Compound, Case, Functional, Remark, "Binding energy of the occupied level numbered 1 from the HOMO, degenerate sets counted once [eV]", "Binding energy of the occupied level numbered 2 from the HOMO, degenerate sets counted once [eV]", "Binding energy of the occupied level numbered 3 from the HOMO, degenerate sets counted once [eV]", "Binding energy of the occupied level numbered 4 from the HOMO, degenerate sets counted once [eV]", "Binding energy of the occupied level numbered 5 from the HOMO, degenerate sets counted once [eV]", "Binding energy of the occupied level numbered 6 from the HOMO, degenerate sets counted once [eV]"
gaseous AlMe(SMe), name: (methanethiolato)(methyl)aluminium, G0W0@ωB97X-D3(BJ)//ωB97X-D3(BJ), not checked against measurements, 7.6, 9.3, 10.0, 10.4, 11.6, 12.0